Calculated properties

| formula | system | theory | remark | nuclear quadrupole coupling constant of ¹¹B [MHz] | quadrupole asymmetry parameter | ∫(ρ↑ − ρ↓) dV over the atom's Voronoi cell [electrons] | N_s↑ − N_s↓ in the atom's PAW sphere [electrons] | l = 1 component of the spin population in the atom's PAW sphere [electrons] |
|---|---|---|---|---|---|---|---|---|
| h-BN | vacant N site neighboring a C atom occupying a B lattice site, at the measured lattice, charge -1, spin 1/2, about C1 symmetry, nucleus: B with 3 N at 1.42 to 1.47 Å, 2.42 Å from the atom with the most spin | HSE06 hybrid DFT | this charge is never the stable one | 3.68 | 0.03 | 0.029 | 0.001 | 0.017 |